Al8Cu3Rh in C2, #5, +2.4% equibiaxial strain in (001)
functional: optB88-vdW
N(E) within ~0.4 eV of EF: 0.354 states/eV per atom

WS3 in P6/mmm, #191
functional: DFT (PBE)
N(E) within ~0.4 eV of EF: 0.538 states/eV per atom
Voigt–Reuss–Hill shear modulus: 39.37 GPa
Hill-averaged Young's modulus: 100.2 GPa
single-crystal elastic constant C11: 151.9 GPa
single-crystal elastic constant C12: 36.20 GPa
single-crystal elastic constant C13: 21.38 GPa

WNbS3Te in Pm, #6, +1% equibiaxial strain in (001)
functional: PBE+D3(BJ)
remark: doubtful
N(E) within ~0.4 eV of EF: 0.478 states/eV per atom

Al6N5P in P3m1
functional: RPBE
N(E) within ~0.4 eV of EF: 0.072 states/eV per atom

Nb3WSe8 in Cmmm, at 6 GPa
functional: rSCAN
N(E) within ~0.4 eV of EF: 0.583 states/eV per atom

FeTa3S6 in P6322, #182, -1.5% strain applied along the [0001] axis
functional: DFT (r2SCAN)
N(E) within ~0.4 eV of EF: 0.228 states/eV per atom
DOS spin polarization near EF: 20.30 %
maximum spin magnetic moment on a single atom: 0.815 μB

Zr5Hf2N7 in R-3m, #166, -1.5% equibiaxial strain in (0001)
functional: DFT (PBE)
N(E) within ~0.4 eV of EF: 0.324 states/eV per atom
energy difference ΔE with respect to the unstrained lattice: 7.859 meV per atom
mean in-plane stress (negative in compression): -6.915 GPa

ordered Sn0.3125Ge0.6875 in Pmm2, #25, -0.75% equibiaxial strain in (010)
functional: DFT (PBEsol)
N(E) within ~0.4 eV of EF: 0.069 states/eV per atom
energy difference ΔE with respect to the unstrained lattice: 1.102 meV per atom
mean in-plane stress (negative in compression): -0.892 GPa

W3MoSi8 in C2/m
functional: DFT-LDA
N(E) within ~0.4 eV of EF: 0.130 states/eV per atom

WTa7C6Si2 in Cm, #8
functional: DFT (PBEsol)
N(E) within ~0.4 eV of EF: 0.380 states/eV per atom

CoK2Se2 in Ibam, #72, ISPIN = 1
functional: DFT (PBEsol)
N(E) within ~0.4 eV of EF: 1.030 states/eV per atom
ΔE vs. the FM-initialized calculation: 243.6 meV per Co atom

Zn6Sb3BrCl2 in P31m
functional: rVV10
N(E) within ~0.4 eV of EF: 0.176 states/eV per atom

GeSi3C3Sn in Pm, #6
functional: DFT (r2SCAN)
N(E) within ~0.4 eV of EF: 0.065 states/eV per atom

CoNiSi4 in C2/m, -1.2% uniaxial strain along [100]
functional: DFT (PBEsol)
N(E) within ~0.4 eV of EF: 0.181 states/eV per atom
energy difference ΔE with respect to the unstrained lattice: 1.482 meV per atom
uniaxial stress (+ tensile, − compressive): -3.117 GPa

PtS2 in Pa-3, #205
functional: DFT (PBE)
N(E) within ~0.4 eV of EF: 0.642 states/eV per atom

Mo3ReS8 in P-6m2
functional: DFT (PBEsol)
N(E) within ~0.4 eV of EF: 0.256 states/eV per atom